Compound & Case & Method & Remark & Vibrational frequency of Ar in the fixed host (lowest of three modes) [cm⁻¹] & Vibrational frequency of Ar in the fixed host (middle of three modes) [cm⁻¹] & Vibrational frequency of Ar in the fixed host (highest of three modes) [cm⁻¹] \\
\hline
an extra Ar atom in amorphous WSi2 & in one cell, at the most stable site, with nearby atoms Si 2.71, Si 2.84, Si 2.91, Si 2.97, Si 3.05, Si 3.07, Si 3.14, Si 3.21, Si 3.21, Si 3.25, Si 3.31, W 3.38, W 3.44, W 3.45, W 3.49, W 3.60, W 3.70, W 3.94 Å away & r2SCAN & a most stable site has a host atom moved to another place, and a lower one may have been missed; a learned potential made the glass & 203 & 231 & 261 \\